Simulation summary

Q: What does LDA give for ZrSnS4 in Cmmm?
A: The density of states within about 0.2 eV of the Fermi level is 0.112 states/eV per atom.

Q: What does GGA-PBE give for Ti2VCu3 in P3m1 (at 15 GPa)?
A: The density of states within about 0.2 eV of the Fermi level is 0.827 states/eV per atom.

Task: estimate the MS2 result for Co2PF in #166.
Answer: density of states within about 0.2 eV of the Fermi level 0.655 states/eV per atom and mean Fermi velocity 2.823 10⁵ m/s

Q: What does PW91 give for ordered Ga0.5In0.5N in #123 (remark: doubtful: the average over energy may be far from the value at the Fermi level itself, and can even change the other way)?
A: The density of states within about 0.2 eV of the Fermi level is 0.123 states/eV per atom.

Q: What does PBE+D3(BJ) give for Ag2I3 in #167 (external pressure of 4 GPa)?
A: The density of states within about 0.2 eV of the Fermi level is 0.959 states/eV per atom.

Task: estimate the GGA-PBEsol result for Zr4WSi5 in #166 (external pressure of 2 GPa) (remark: doubtful).
Answer: density of states within about 0.2 eV of the Fermi level 0.387 states/eV per atom

Q: What does optB88-vdW give for CuAuZn2Ge2 in R3m (-2% uniaxial strain along [0001])?
A: The density of states within about 0.2 eV of the Fermi level is 0.300 states/eV per atom.

Q: What does WC give for W3Ag in #10 (external pressure of 7.5 GPa)?
A: The density of states within about 0.2 eV of the Fermi level is 0.642 states/eV per atom.

Task: estimate the r²SCAN result for zinc-blende TaC (external pressure of 3 GPa).
Answer: density of states within about 0.2 eV of the Fermi level 0.315 states/eV per atom and mean Fermi velocity 7.676 10⁵ m/s

Q: What does SCAN give for NbTi3Si4 in Pmmm?
A: The density of states within about 0.2 eV of the Fermi level is 0.521 states/eV per atom.

Task: estimate the GGA-PBE result for ordered NiSe0.5S0.5 in #187 (shear strain of +3.6% between the [1-100] and [0001] directions) (remark: doubtful: the average over energy may be far from the value at the Fermi level itself, and can even change the other way).
Answer: density of states within about 0.2 eV of the Fermi level 0.662 states/eV per atom

Task: estimate the GGA-PBEsol result for Pb2ZrNbO6 in #99 (external pressure of 7.5 GPa).
Answer: density of states within about 0.2 eV of the Fermi level 0.399 states/eV per atom

Task: estimate the r²SCAN result for ordered Zr0.5Ti0.5Si2 in #22 (shear strain of +2.25% between the [010] and [100] directions).
Answer: density of states within about 0.2 eV of the Fermi level 0.339 states/eV per atom

Q: What does GGA-PBE give for WMoCo3Ru3 in #187 (external pressure of 10 GPa)?
A: The density of states within about 0.2 eV of the Fermi level is 0.772 states/eV per atom.

Task: estimate the r²SCAN result for D022 MoAl3 (+1.6% axial strain along [110] at fixed cross-section).
Answer: density of states within about 0.2 eV of the Fermi level 0.702 states/eV per atom, mean Fermi velocity 3.419 10⁵ m/s, energy relative to the unstrained cell 3.746 meV/atom and uniaxial stress, positive in tension 4.992 GPa

Task: estimate the r²SCAN result for TaVMoSi6 in P2.
Answer: density of states within about 0.2 eV of the Fermi level 0.370 states/eV per atom